Simulation summary

compound	system	functional	remark	formation energy of the added H, relative to H2 at 0 K, uncorrected [eV]
MFM capacitor at V = 0 (film: Pca21 Hf0.5Zr0.5O2 (001), both electrodes: W (110))	8 cation planes thick, ordered alloy, bcc W strained to fit the film, abrupt single-domain model, polarization counted from cubic fluorite, polarized from bottom to top, with one added H atom between cation planes 2 and 3 from the bottom, one per 79 Å², neutral cell	LDA on r2SCAN+rVV10 geometries	not checked against measurements	0.76